We ran HSE06 on WMo2VSe8 (Pmm2) and found that its density of states within about 0.4 eV of the Fermi level is 0.231 states/eV per atom.
We ran MACE-MPA-0 (machine-learned potential) on rhombohedral Ag<sub>3</sub>AsO<sub>3</sub> (No. 161) and found that its volume is 14.7 Å³/atom.
When triclinic Mg<sub>2</sub>Cd<sub>4</sub>Hg<sub>2</sub>AsTe<sub>7</sub> (No. 1) (middle dopant–dopant configuration) is calculated with r²SCAN, the interaction energy of the pair (negative for attraction) is -0.030 eV.
When rhombohedral B<sub>6</sub>Sb (No. 166) is calculated with MACE-MPA-0 (machine-learned potential), the energy of formation is 0.09 eV/atom.
We ran HSE06 on Zn<sub>Ga</sub> in monoclinic iron cobalt gallium carbide (Fe<sub>2</sub>CoGaC) (No. 10) (substituted fraction x = 1/6) (remark: doubtful: the cell isn't fully relaxed) and found that its density of states within about 0.4 eV of the Fermi level is 0.274 states/eV per atom, its spin polarisation near the Fermi level is 2.82 %, its net spin moment of the cell is 40.14 μB and its largest spin moment on one atom is 2.765 μB.
When neutral V<sub>S</sub> in trigonal Y<sub>2</sub>Tl<sub>2</sub>SSe<sub>3</sub> (No. 156) (32-atom cell, chemical potentials of the pure elements) is calculated with PBEsol, the defect formation energy is 4.05 eV.
When the (101) surface of Y2Sc4Sn3O2 (I4/mmm) (4.3 Å film) is calculated with r²SCAN+D3(BJ), the surface energy is 1.36 J/m2.
We ran MVS on a (0001)-oriented film of Co-Ni compound CoNi<sub>2</sub> (film thickness ~12 Å, {111}-oriented with respect to the parent cubic axes, Cu in place of the outermost Ni) and found that its work function is 4.99 eV.